With PBEsol, we obtain for the band of the bend of OH bonded to Si (the lower in wavenumber of 2 such; one mode per cell) at the reacting site after the step O-HfCl3* + NH3 → O-HfCl2(NH2)* + HCl (earlier: HfCl4 binds at O-H and loses Cl as HCl) on α-cristobalite SiO2(101) with 4.9 single silanols per nm² (1.6 nm² cell) (remark: not checked against measurements; the product may have lower forms; less sure, as it couples to atoms that were held; rough, from few k-points) an in-plane IR intensity per cell (x + y) of 5.6 km/mol.
Calculations on the band of the umbrella of CH3 bonded to C (mixed with the wag of CH2 bonded to C and N; one mode per cell) at the reacting site after the step Si-H* + Hf(NEtMe)4 → Si-NEtMe* + HfH(NEtMe)3 on Si(100)-(2×1), with one H on each dimer atom (1.2 nm² cell) with PBEsol (remark: not checked against measurements; the product may have lower forms; rough, from few k-points) yield an in-plane IR intensity per cell (x + y) of 11 km/mol.